Simulation summary

| Formula | Symmetry | Functional | Formation energy [eV per atom] |
|---|---|---|---|
| BeNiP | Pnma, #62 | DFT (PBE) | -0.4 |